DFT results

With PBEsol on HSE06 geometries, we obtain for a Si_B center in h-boron nitride (P6₃/mmc) (at the measured lattice, charge 0, spin 1/2, about C3v symmetry, nucleus: N with 2 B at 1.43 Å and 1 Si at 1.69 Å, 1.69 Å from the atom with the most spin, mean of 3 alike) a ¹⁴N Fermi contact hyperfine constant of 18.4 MHz, a nitrogen-14 anisotropic hyperfine parameter (A∥ − a)/2 of 3.26 MHz, a ¹⁴N quadrupole coupling constant e²qQ/h of -1.26 MHz and a site spin magnetisation (Voronoi-cell integration) of 0.064 electrons.
Calculations on the (Ge_Al–Zr_Al) defect complex in aluminum nitride (charge -1, spin 1/2, about Cs symmetry, nucleus: N with 3 Al at 1.88 to 1.90 Å and 1 Ge at 1.98 Å, 4.09 Å from the atom with the most spin, mean of 2 alike) with DD-PBE0 on HSE06 geometries yield a ¹⁴N Fermi contact hyperfine constant of 10.2 MHz, a nitrogen-14 anisotropic hyperfine parameter (A∥ − a)/2 of 1.11 MHz, a ¹⁴N quadrupole coupling constant e²qQ/h of 1.43 MHz and a site spin magnetisation (Voronoi-cell integration) of 0.022 electrons.
With DFT-HSE06, we obtain for the (Mn_Ga–P_N) defect complex in gallium(III) nitride (charge +2, spin 1, about C3v symmetry, nucleus: N with 1 Mn at 1.80 Å and 3 Ga at 2.02 to 2.04 Å, 1.8 Å from the atom with the most spin, mean of 3 alike) a ¹⁴N Fermi contact hyperfine constant of -4.18 MHz, a nitrogen-14 anisotropic hyperfine parameter (A∥ − a)/2 of -2.57 MHz, a ¹⁴N quadrupole coupling constant e²qQ/h of 0.79 MHz, a η_EFG of 0.70, a site spin magnetisation (Voronoi-cell integration) of -0.086 electrons and an integrated s spin density inside the atomic PAW sphere of -0.005 electrons.
With r2SCAN on HSE06 geometries, we obtain for an Irᵢ center in β-silicon nitride (charge 0, spin 1/2, about C1 symmetry, nucleus: N with 3 Si at 1.75 Å, 2.76 Å from the atom with the most spin) (remark: in a test radical the isotropic part was over 25% off the all-electron value) a ¹⁴N Fermi contact hyperfine constant of 8.54 MHz and a nitrogen-14 anisotropic hyperfine parameter (A∥ − a)/2 of 2.02 MHz.